DFT results

LAK on r2SCAN geometries gives an In atom (bonded to 5 O; 3.01 Å from the defect) at an O vacancy (charge 0; the missing O was bonded to 1 In and 2 Ga; nearest metals Ga at 1.9 Å, In at 2.2 Å, Ga at 3.0 Å, In at 3.0 Å and Zn at 3.5 Å) in non-crystalline InGaZnO₄ (remark: such values missed their lab check, which had only other elements; a learned potential made the glass; includes a lasting rearrangement of the glass) a ¹¹⁵In quadrupolar coupling constant C_Q of -81 MHz.